First-principles data

crystal, space group, system, functional, remark, substitution energy [eV]
In₅N₃P₂, "Cm, #8", "Hg_{In} (site 3 of 5), 1 of 15 replaced", BEEF-vdW, -, 1.33
A15 Ta₃Au, -, "In_{Au}, 1 of 8 replaced", r²SCAN, -, 0.44
Ba5Bi2O2, P4/mmm, "Se substituting for Bi (12-fold site), 1 in 8", GGA-PBEsol, -, -0.77
Ti2Co3Al3, P4mm, "Pb substituting for Al (12-fold site), 1 in 12", vdW-DF3-opt2, doubtful: it includes the strain energy of another functional's geometry, 1.87
barium silver bismuth arsenide BaAg₂BiAs, "P4/nmm, #129", "Sr_{Ba}, 1 of 8 replaced", TM, doubtful: it includes the strain energy of another functional's geometry, 0.38
dittmarite-type KH₂CoPO₅, -, "As_{P}, 1 of 4 replaced", r2SCAN+rVV10, -, 4.04
tantalum niobium molybdenum phosphide Ta₃Nb₂Mo₂P₇, "P3m1, #156", "Zr_{Nb} (site 2 of 2), 1 of 6 replaced", GGA-PBEsol, -, -0.23
Ni8In2Bi, P4/mmm, "Co substituting for Ni (site 2 of 3), 1 in 32", MACE-MPA-0 (machine-learned potential), -, 0.50